Computed values

Crystal & Symmetry & Method & Bulk modulus K [GPa] \\
\hline
orthorhombic Zn$_{3}$HgS$_{2}$Se$_{2}$ & Amm2 & PBEsol & 67 \\